PBE run on ScGa2AlN4 in P-42m, cobalt incorporated on the aluminum sublattice, sublattice concentration 1/4 finished: substitution energy = 4.31 eV
PBEsol run on CuAl3 in P-3m1, cadmium incorporated on the aluminum sublattice (next to 9 Al and 3 Cu), sublattice concentration 1/27 finished: substitution energy = 0.56 eV
PBEsol run on chalcopyrite zinc germanium diarsenide, phosphorus incorporated on the arsenic sublattice, sublattice concentration 1/16 (remark: doubtful: it includes the strain energy of another functional's geometry) finished: substitution energy = -0.10 eV
r2SCAN run on Ti2AlN MAX phase, lead incorporated on the aluminum sublattice, sublattice concentration 1/8 (remark: doubtful: it includes the strain energy of another functional's geometry) finished: substitution energy = 1.10 eV
LDA run on SnSi4C5 in P3m1, Bi substituting for Sn, 1 in 4 (remark: doubtful: it includes the strain energy of another functional's geometry) finished: substitution energy = 3.46 eV
LDA run on ScAlN2 in P3m1, C substituting for N (site 2 of 6), 1 in 18 (remark: doubtful: it includes the strain energy of another functional's geometry) finished: substitution energy = 5.69 eV
PET-OMat-S+D3(BJ) (machine-learned potential) run on ZrTiS3Se in P3m1, hafnium incorporated on the zirconium sublattice, sublattice concentration 1/4 finished: substitution energy = -0.12 eV
PBEsol run on Cr4GaAlC2 in P-6m2, cadmium incorporated on the aluminum sublattice, sublattice concentration 1/4 finished: substitution energy = 1.14 eV
PBE run on Na2AlInSi4O12 in C2, strontium incorporated on the sodium sublattice (site 2 of 2), sublattice concentration 1/4 finished: substitution energy = 0.29 eV
LDA run on Pb4S2SeTe in R3m, arsenic incorporated on the selenium sublattice, sublattice concentration 1/4 (remark: doubtful: it includes the strain energy of another functional's geometry) finished: substitution energy = 1.54 eV
LAK run on TaNbVN3 in P3m1, sulfur incorporated on the nitrogen sublattice (next to 3 Ta and 3 V), sublattice concentration 1/12 (remark: doubtful: it includes the strain energy of another functional's geometry) finished: substitution energy = 2.16 eV
PBE run on GeSi5 in P-1, arsenic incorporated on the germanium sublattice, sublattice concentration 1/4 finished: substitution energy = 0.36 eV
PBE+D3(BJ) run on NbMo3S8 in Pmm2, bismuth incorporated on the molybdenum sublattice (site 1 of 3), sublattice concentration 1/6 finished: substitution energy = 5.63 eV
PET-OMat-S (machine-learned potential) run on SnSiGe2 in P3m1, aluminum incorporated on the tin sublattice (next to 4 Ge), sublattice concentration 1/8 finished: substitution energy = -0.11 eV
r2SCAN run on ScGeSbTe4 in R3m, mercury incorporated on the antimony sublattice, sublattice concentration 1/4 (remark: doubtful: it includes the strain energy of another functional's geometry) finished: substitution energy = -0.19 eV
RPBE run on PdCd3 in Pm-3m, Fe substituting for Pd, 1 in 8 (remark: doubtful: it includes the strain energy of another functional's geometry) finished: substitution energy = 2.06 eV